First-principles data

- ordered CaS0.5Se0.5 in R-3m, #166, +1.5% biaxial strain in the (0001) plane, other dimensions held: DFT-r2SCAN energy relative to the unstrained cell 4.276 meV/atom, mean in-plane stress, positive in tension 1.899 GPa
- SiO2 (silicon(IV) oxide) in C2, #5, +0.75% uniaxial strain along [100]: DFT (LDA) energy relative to the unstrained cell 0.141 meV/atom, uniaxial stress, positive in tension 0.360 GPa